Computed values

harmonic transition-state theory on optB88-vdW//rev-vdW-DF2 gives MoF₂(a) + H(a) → MoF(a) + HF(a) on Mo₃Si(110) (Si-terminated) (remark: the same calculation in rev-vdW-DF2 missed its lab check on barriers; the saddle is only one stage's, and another may be higher; DFT didn't follow the whole path) a log10 of the forward rate constant in site⁻¹ s⁻¹ at 200 °C and unit coverages of 0.7, a log10 of the forward rate constant in site⁻¹ s⁻¹ at 300 °C and unit coverages of 2.9, a log10 of the forward rate constant in site⁻¹ s⁻¹ at 400 °C and unit coverages of 4.4 and a lg(k_rev/s⁻¹) at 300 °C, site-normalised, unit coverages of 6.8.
transition-state theory on r2SCAN+rVV10 gives the reaction HfCp(NMe2)3 → Hf(C5H5)(NMe2)2* + NMe2* (HfCp(NMe2)3 = (cyclopentadienyl)tris(dimethylamido)hafnium) at a full inhibitor layer of ethanethiol (bound by EtSH → C2H5S* + ½ H2; 6.3 per nm²), less one molecule per cell, on clean (0001) facet of Ru (cell footprint 1.57 nm², gas pressure set to 10 Pa) (remark: not checked against measurements; from a constrained structure, not a true saddle; with estimated vibrations) a log10(ν / s⁻¹) of the reaction out of the adsorbed state at 250 °C of 8.4 and a log10 k_fwd (k_fwd in s⁻¹, adsorbed reactant) at 250 °C of -35.7.
ωB97M-V//ωB97X-D3(BJ) gives the gas-phase dissociation Hf(NMe2)(OMe)⁻ → Hf(NMe2) + OCH3⁻ (remark: not checked against measurements; more diffuse functions might bind the anion more) a ΔE_diss(0 K) of 3.66 eV.
LAK on r2SCAN geometries gives a Ga atom (bonded to 4 O; 2.83 Å from the defect) at interstitial H (charge -1; as H on metal; nearest metals Ga at 1.8 Å, In at 1.8 Å, Zn at 2.5 Å, In at 2.8 Å and Ga at 2.8 Å) in a-In–Ga–Zn–O with cation ratio In:Ga:Zn = 4:2:3 (remark: such values missed their lab check; a learned potential made the glass; usually not the lowest form at this charge) a nuclear quadrupole coupling constant C_Q of ⁷¹Ga of 14.5 MHz.